compound  case  functional  remark  total electron-impact ionization cross section at 50 eV [Å²]  total electron-impact ionization cross section at 70 eV [Å²]  total electron-impact ionization cross section at 100 eV [Å²]  total electron-impact ionization cross section at 200 eV [Å²]  total electron-impact ionization cross section at 500 eV [Å²]  total electron-impact ionization cross section at 1000 eV [Å²]
gaseous Ru(CO)4(py)  name: tetracarbonyl(pyridine)ruthenium  binary-encounter-Bethe (BEB) theory on Hartree-Fock orbitals with an ωB97M-V threshold  not checked against measurements  23.9  26.3  26.5  22.2  13.6  8.40
gaseous Mn(MeCp)(CO)3  name: tricarbonyl(methylcyclopentadienyl)manganese  binary-encounter-Bethe (BEB) theory on G0W0 levels//ωB97X-D3(BJ)  not checked against measurements  24.7  27.0  27.1  22.7  13.9  8.60
gaseous IrCp(CNMe)  name: (cyclopentadienyl)(methyl isocyanide)iridium  binary-encounter-Bethe (BEB) theory on G0W0 levels//ωB97X-D3(BJ)  not checked against measurements; a ground state's spin is unsure  27.8  28.7  27.5  21.6  12.6  7.59
gaseous Cu(nacnac)(C2H4)  name: (N,N'-dimethyl-2,4-pentanediiminato)(ethylene)copper  binary-encounter-Bethe (BEB) theory on Hartree-Fock orbitals with an ωB97M-V threshold  not checked against measurements  25.3  27.6  27.7  23.2  14.3  8.92
gaseous SnMe3(Me-amd)  name: (N,N'-dimethylacetamidinato)trimethyltin  binary-encounter-Bethe (BEB) theory on G0W0 levels//ωB97X-D3(BJ)  not checked against measurements  29.3  30.5  29.3  22.9  13.2  7.95
gaseous AlMe(NiPr2)  name: (diisopropylamido)(methyl)aluminium  binary-encounter-Bethe (BEB) theory on G0W0 levels//ωB97X-D3(BJ)  not checked against measurements  26.2  27.2  26.1  20.2  11.7  7.01
gaseous Ta(NEt2)  name: (diethylamido)tantalum  binary-encounter-Bethe (BEB) theory on G0W0 levels//ωB97X-D3(BJ)  not checked against measurements  21.7  22.1  20.9  16.0  9.21  5.54
gaseous FeCpMe(CO)  name: carbonyl(cyclopentadienyl)(methyl)iron  binary-encounter-Bethe (BEB) theory on G0W0 levels//ωB97X-D3(BJ)  not checked against measurements  20.5  22.1  21.9  18.2  11.1  6.88
gaseous SiMe2(OMe)  name: methoxodimethylsilicon  binary-encounter-Bethe (BEB) theory on G0W0 levels//ωB97X-D3(BJ)  not checked against measurements  14.0  14.7  14.2  11.2  6.52  3.93
gaseous CoCp(CO)(NCMe)  name: (acetonitrile)(carbonyl)(cyclopentadienyl)cobalt  binary-encounter-Bethe (BEB) theory on Hartree-Fock orbitals with an ωB97M-V threshold  not checked against measurements; its ionization threshold is unsure; a ground state's spin is unsure  20.9  22.8  22.8  19.1  11.9  7.36
gaseous Fe(C4H6)(CO)  name: (butadiene)(carbonyl)iron  binary-encounter-Bethe (BEB) theory on G0W0 levels//ωB97X-D3(BJ)  not checked against measurements; spin-contaminated  16.7  18.0  17.9  14.9  9.25  5.75